At the HSEsol level, Ca3Ir4Sn4 [I-43m, cubic] shows a theoretical bandgap energy of 0.00 eV. At the r²SCAN level, the (11-20) surface of BaCoF6 [R-3m] (3.6 Å film) (remark: doubtful) shows a theoretical bandgap energy of 0.90 eV. According to r²SCAN+D3(BJ), Au3Te6Br2Cl [P1, triclinic] has a theoretical bandgap energy of 0.00 eV. According to TASK, GaSbO4 [Pnc2, orthorhombic] has a theoretical bandgap energy of 2.75 eV. At the HISS level, the (100) surface of MgLaZnIn2 [I-4m2] (9.0 Å film) shows a theoretical bandgap energy of 0.00 eV. At the HSE level, a (110) slab of Ti4AgZn (about 8 Å thick, with Cu for the outermost Ag) shows a theoretical bandgap energy of 0.00 eV. According to HSE, Sn2Ge2SeTe3 [Pm, monoclinic] has a theoretical bandgap energy of 0.72 eV. According to GW (G0W0@HSE06), LiAgCuTaTe4 [P222, orthorhombic] has a theoretical bandgap energy of 1.96 eV.